Simulation summary

compound	space group	system	theory	remark	electron effective mass [m0]
ZrAl$_{2}$BaO$_{6}$	P4/mmm	-	SCAN	-	0.65
Al$_{4}$As$_{3}$Sb	Cm	-	r²SCAN+D3(BJ)	doubtful	0.33
Zn$_{2}$CdMg$_{3}$O$_{6}$	Cm	-	GGA-PBEsol	doubtful: the differences between the cells may be largely numerical noise or rounding	0.25
NbTaSe$_{2}$S$_{2}$I$_{4}$	-	2D sheet, +1.5% uniaxial strain in its plane, at right angles to a shortest lattice vector	GGA-PBEsol	-	0.98
GeCS$_{4}$	I$\bar{4}$	-	GGA-PBEsol	-	0.81
Ge$_{5}$Si$_{9}$	R3m	+1.5% uniaxial strain along [0001]	GGA-PBEsol	-	0.27
hafnium silicate	P$\bar{4}$m2	-	vdW-DF-C09	-	0.34
ferroelectric orthorhombic zirconium dioxide	-	+1% biaxial strain in the (001) plane	GGA-PBE	doubtful	2.02
PbMg$_{4}$SiO$_{8}$	F$\bar{4}$3m	-	GGA-PBE	-	0.25
MoSSe	Cm	+1.5% biaxial strain in the (100) plane	vdW-DF2	-	0.71
LiRbSe	F$\bar{4}$3m	-	GGA-PBE	-	0.31
Cu$_{2}$GeO$_{2}$	C2/c	-	SCAN	-	0.53
TlKCl$_{2}$	P$\bar{3}$m1	-	r²SCAN	-	0.47
GeBi$_{2}$Te$_{4}$	-	2D sheet, -0.8% uniaxial strain in its plane, at right angles to a shortest lattice vector	PW91	-	0.11
calcium titanate	R3m	-	WC	-	1.09
ZnCdMg$_{4}$O$_{6}$	P2/m	-	DFT-LDA	-	0.29